{"compound": "GaP", "space_group": "F-43m", "system": "recoiling Ga atom, bonded to 4 P, 144-atom cell at 0 K, kicked about 3° off [110], 38° from pointing at a bonded neighbour, on a line that passes 0.2 Å from the Ga atom 3.9 Å ahead, one trajectory after a recoil of 14.3 eV", "method": "PBEsol on r²SCAN geometries", "remark": "not checked against measurements", "highest potential energy of any trajectory frame, referenced to the ideal crystal [eV]": 9.44}
{"compound": "HfO2", "system": "O PKA, baddeleyite-type monoclinic cell, a < b < c, β = 99°, recoil atom bonded to 3 Hf, 192-atom supercell at 0 K, PKA direction [-0.48 0.21 1], 46° off the direction to a bonded neighbour, impact parameter 1.1 Å to the O atom 2.5 Å ahead, single trajectory, PKA energy 88.7 eV", "method": "r²SCAN", "remark": "not checked against measurements; the pseudopotentials are a few % off in the closest collision", "highest potential energy of any trajectory frame, referenced to the ideal crystal [eV]": 61.63}
{"compound": "WS2", "system": "W PKA, 2H polytype, coordinated by 6 S, 150-atom supercell, T = 0 K, r2SCAN+rVV10 lattice parameters, recoil direction about 3° from [-1010] and 38° from the direction to a bonded neighbor, impact parameter 1.5 Å with the S atom 1.9 Å ahead, single trajectory at a recoil energy of 32.6 eV", "method": "PBEsol on r²SCAN geometries", "remark": "not checked against measurements; may be off, as a trajectory didn't conserve energy well", "highest potential energy of any trajectory frame, referenced to the ideal crystal [eV]": 25.41}
{"compound": "Si2N2O", "system": "recoiling O atom, sinoite structure, axes c < b < a, bonded to 2 Si, 200-atom cell at 0 K, kicked about 3° off [010], 74° from pointing at a bonded neighbour, on a line that passes 1.6 Å from the Si atom 0.4 Å ahead, one trajectory after a recoil of 18.8 eV", "method": "PBEsol on r²SCAN geometries", "remark": "not checked against measurements", "highest potential energy of any trajectory frame, referenced to the ideal crystal [eV]": 13.60}
{"compound": "Sb2Te3", "system": "Sb PKA, Bi2Te3-type, 6 Te nearest neighbours, 140 atoms, 0 K, lattice fixed at r2SCAN+rVV10, PKA launched about 3° off [11-20], 43° away from a bonded neighbour, passing 0.2 Å from the Sb atom lying 4.3 Å ahead, one run with an 7.57 eV PKA", "method": "PBEsol on r²SCAN geometries", "remark": "not checked against measurements", "highest potential energy of any trajectory frame, referenced to the ideal crystal [eV]": 5.51}
{"compound": "GaN", "space_group": "P63mc", "system": "recoiling N atom, wurtzite structure, bonded to 4 Ga, 192-atom cell at 0 K, kicked along [0.19 0.81 -1 0.17], 14° from pointing at a bonded neighbour, on a line that passes 0.5 Å from the Ga atom 1.9 Å ahead, one trajectory after a recoil of 20.6 eV", "method": "PBEsol on r²SCAN geometries", "remark": "not checked against measurements", "highest potential energy of any trajectory frame, referenced to the ideal crystal [eV]": 16.06}
{"compound": "InP", "space_group": "F-43m", "system": "P PKA, 4-fold coordinated by In, 144 atoms in the cell, 0 K, knock-on direction ≈3° from [111] and 68° from an outward bond vector, In atom 4.4 Å ahead and 2.2 Å off that line, one run with recoil energy 9.09 eV", "method": "RPBE on r²SCAN geometries", "remark": "not checked against measurements", "highest potential energy of any trajectory frame, referenced to the ideal crystal [eV]": 7.47}
{"compound": "BN", "system": "recoiling N atom, hexagonal BN structure, bonded to 3 B, 192-atom cell at 0 K, at r2SCAN+rVV10's lattice, kicked along [-0.1 -0.52 0.62 1], 77° from pointing at a bonded neighbour, on a line that passes 1.2 Å from the B atom 3.0 Å ahead, one trajectory after a recoil of 24.8 eV", "method": "r²SCAN", "remark": "not checked against measurements", "highest potential energy of any trajectory frame, referenced to the ideal crystal [eV]": 19.85}
{"compound": "MoS2", "system": "Mo PKA, 2H, bonded to 6 S, 150-atom periodic cell, 0 K, lattice optimised with r2SCAN+rVV10, PKA direction about 3° off the backward extension of a bond, 42° from the closest bond, 47° off the c axis, path 1.3 Å from the S atom lying 3.8 Å ahead, ER = 27.1 eV (single run)", "method": "r²SCAN", "remark": "not checked against measurements", "highest potential energy of any trajectory frame, referenced to the ideal crystal [eV]": 20.42}
{"compound": "InGaZnO4", "system": "recoiling O atom, layered, Ga/Zn-ordered structure, axes b < a < c, bonded to 3 In and 1 Zn, 182-atom cell at 0 K, kicked along [-0.74 1 -0.52], 51° from pointing at a bonded neighbour, on a line that passes 0.7 Å from the Ga atom 3.8 Å ahead, one trajectory after a recoil of 17.2 eV", "method": "r²SCAN molecular dynamics", "remark": "may be off, as a trajectory didn't conserve energy well; may depend on the k-points and the cell's size", "potential energy relative to the perfect crystal at 3.12 fs [eV]": 1.04, "potential energy relative to the perfect crystal at 3.91 fs [eV]": 1.55, "potential energy relative to the perfect crystal at 5.49 fs [eV]": 2.67, "potential energy relative to the perfect crystal at 8.8 fs [eV]": 4.50, "potential energy relative to the perfect crystal at 12.37 fs [eV]": 5.83, "potential energy relative to the perfect crystal at 18.28 fs [eV]": 8.34}
{"compound": "InGaAs2", "system": "In PKA, CuAu-type ordered zincblende, As_4 first-neighbour shell, 144 atoms, T = 0 K, direction about 3° from [100] and 56° to the closest bond, passing 1.9 Å from the As atom 4.5 Å ahead, one MD run with a 18.8 eV recoil", "method": "HSE06 on r²SCAN geometries", "remark": "not checked against measurements", "highest potential energy of any trajectory frame, referenced to the ideal crystal [eV]": 14.48}